At the optB88-vdW//rev-vdW-DF2 level, CCOH* → CCO* + H* on η2-CuAl(001) (Al/Cu-terminated, axis convention b < c < a) (remark: the same calculation in rev-vdW-DF2 missed its lab check) shows a forward activation barrier from the adsorbed reactant of 0.70 eV.
According to r2SCAN on r2SCAN+rVV10 geometries, one triplet O2 molecule in Ta3N5 (amorphous) (at one cell's lowest site, centred 1.89 Å from the nearest atom of the undisturbed glass, closest contact O to N 2.27 Å) (remark: not checked against measurements; a learned potential made the glass; bonds of the glass change; the search can miss sites where the gas takes an electron or reacts; for the intact gas, which may also react with the glass; the gas is partly an ion, which semilocal DFT favours; some of the gas's spin passes to the glass) has a binding energy of the dissolved species in the host (free gas as zero, negative if bound) of 1.08 eV.
At the LDA level, polar orthorhombic (Pca21) HfO2 with Sc on 6.25% of the cation sites and compensating vacancies on 1.56% of the O sites ((111) film at +1% biaxial strain, one quasi-random Hf30Sc2O63 cell, uniform polarization reversal with oxygen crossing the cation planes, through Pbcm) (remark: not checked against measurements) shows a ferroelectric switching barrier of 171.3 meV per formula unit, an energy of the polarization-reversed state with respect to the starting state, for a fixed dopant arrangement of -1.3 meV per formula unit and a Ps = ΔP/2 along the c axis of 68.0 μC cm⁻².
According to HSE06 on r2SCAN geometries, a Ga atom (bonded to 4 O; 2.22 Å from the defect) at interstitial H (charge -1; as a hydroxyl; nearest metals Ga at 2.2 Å, In at 2.6 Å, Ga at 2.8 Å, Ga at 2.8 Å and Ga at 3.1 Å) in amorphous indium-gallium oxide (1:5 In:Ga) (remark: such values missed their lab check; a learned potential made the glass; metals trap two of the electrons, and in HSE06 such forms are almost never as stable as charge +1; includes a lasting rearrangement of the glass) has a C_Q(⁷¹Ga) of -15.0 MHz.